DFT results

At the WC level, LaVO<sub>2</sub>S (space group P4/mmm, #123) (remark: not the ground state; doubtful: it includes the strain energy of another functional's geometry) shows an E<sub>f</sub> of -2.37 eV/atom.
According to vdW-DF-cx, columbite titania (+2% uniaxial strain along [010]) has a computed minimum direct energy gap of 2.662 eV. Experiment gives unstrained TiO2 (anatase, I41/amd) a smallest direct gap of 3.5 eV.
At the rigid-ion Morse (force field) level, CaMgFe4O8 (space group R3m) shows a C<sub>44</sub> of 47.65 GPa, a Poisson's ratio ν<sub>H</sub> in the Hill approximation of 0.345, a speed of sound (longitudinal, polycrystalline) of 7.510 km/s, an isotropic aggregate V<sub>S</sub> of 3.649 km/s and a Θ<sub>D</sub> (elastic) of 549.5 K.
According to RPBE, Hf<sub>4</sub>CN<sub>3</sub> (space group Pm-3m, #221) (at 7.5 GPa) has a B<sub>0</sub> of 284 GPa.
At the GGA-PBEsol level, Ba<sub>2</sub>PbTiO<sub>6</sub> (space group Pmm2, #25) (-1.2% uniaxial strain along [100]) (remark: doubtful) shows a hole conductivity effective mass (directional harmonic mean) of 2.151 m₀.
At the GFN1-xTB (tight binding) level, Ge3Si (space group P3m1) (-1.5% uniaxial strain along [0001]) shows an energy relative to the unstrained structure of 2.100 meV/atom and a longitudinal stress in uniaxial tension (+) or compression (−) of -1.879 GPa.
According to GGA-PBEsol, MnCuGa<sub>2</sub> (space group P4/mmm, #123) has a near-Fermi-level density of states (DOS, window half-width ≈ 0.2 eV) of 0.390 states/eV per atom, an average electron speed at the Fermi level of 5.021 10⁵ m/s, a near-E<sub>F</sub> spin polarization of 18.11 % and a maximum local spin moment of 2.367 μ_B.
At the GGA-PBE level, ZrSnGe<sub>2</sub>O<sub>8</sub> (space group Cmmm, #65) (remark: doubtful: it includes the strain energy of another functional's geometry) shows an E<sub>f</sub> of -1.99 eV/atom.
According to GGA-PBEsol, ordered Ge<sub>0.2</sub>Si<sub>0.8</sub>C (space group I-4, #82) (remark: doubtful) has a CBM effective mass of 0.29 m₀.
At the DFT-LDA level, NaTaSeS (space group P-6m2, #187) shows a CBM effective mass of 0.45 m₀.
At the GW (G₀W₀@PBE) level, zinc-blende carborundum (at 10 GPa) shows a computed bandgap energy of 2.21 eV. Experiment gives SiC (3C, F-43m) at ambient pressure a band gap of 2.3 eV (indirect).
According to GGA-PBEsol, TaNi<sub>3</sub>Cu<sub>3</sub>Ga (space group Pmmm, #47) (at 8 GPa) (remark: doubtful) has a unit-cell edge length c of 6.693 angstrom.